First-principles data

GGA-PBEsol run on Mo3W [P2/m], -0.75% isotropic strain within the (001) plane finished: a = 2.700 angstrom, b lattice parameter = 4.400 angstrom, cell length c = 5.233 angstrom, volumetric mass density = 12.79 g/cm3, mean nearest-neighbour distance = 2.700 angstrom, shortest Mo–X distance (X in the first shell) = 2.700 angstrom
DFT-LDA run on CaMoS2Cl [I-4m2] finished: a = 3.816 angstrom, cell length c = 15.56 angstrom, volumetric mass density = 3.454 g/cm3, mean nearest-neighbour distance = 2.431 angstrom
GGA-PBEsol run on HfO6Pb2Ti [P4/mmm], at a pressure of 10 GPa finished: a = 3.973 angstrom, cell length c = 7.864 angstrom, volumetric mass density = 9.853 g/cm3, mean nearest-neighbour distance = 2.105 angstrom, shortest Pb–X distance (X in the first shell) = 2.734 angstrom, maximum distance from Pb to its first-shell neighbors = 2.858 angstrom
GGA-PBEsol run on roquesite (copper indium disulfide), uniaxial strain ∥ [110]: +1.5% finished: a = 5.530 angstrom, cell length c = 10.94 angstrom, volumetric mass density = 4.814 g/cm3, mean nearest-neighbour distance = 2.340 angstrom, shortest In–X distance (X in the first shell) = 2.486 angstrom, maximum distance from In to its first-shell neighbors = 2.490 angstrom; vs measured: unstrained CuInS2 (chalcopyrite, I-42d): a = 5.528, c = 11.08 Å (298 K), density 4.75 g/cm³
rVV10 run on MoS8W3 [P-6m2] finished: a = 3.214 angstrom, cell length c = 24.93 angstrom, volumetric mass density = 6.731 g/cm3, mean nearest-neighbour distance = 2.439 angstrom
r2SCAN+rVV10 run on ZrHf2SSe5 [P3m1] finished: a = 3.744 angstrom, cell length c = 18.43 angstrom, volumetric mass density = 6.494 g/cm3, mean nearest-neighbour distance = 2.648 angstrom, shortest Se–X distance (X in the first shell) = 2.667 angstrom, maximum distance from Se to its first-shell neighbors = 2.682 angstrom
GGA-PBEsol run on carborundum [Cm], uniaxial strain ∥ [010]: -0.8% finished: a = 10.85 angstrom, b lattice parameter = 2.880 angstrom, cell length c = 5.614 angstrom, volumetric mass density = 3.091 g/cm3, mean nearest-neighbour distance = 1.720 angstrom, shortest Si–X distance (X in the first shell) = 1.830 angstrom; vs measured: unstrained SiC (hexagonal, P63mc): density 3.16 g/cm³
r²SCAN run on Au3Cu3Sn2 [P-6m2], +1% biaxial strain in the (0001) plane finished: a = 6.185 angstrom, cell length c = 4.139 angstrom, volumetric mass density = 12.34 g/cm3, mean nearest-neighbour distance = 2.719 angstrom, shortest Cu–X distance (X in the first shell) = 2.703 angstrom, maximum distance from Cu to its first-shell neighbors = 3.136 angstrom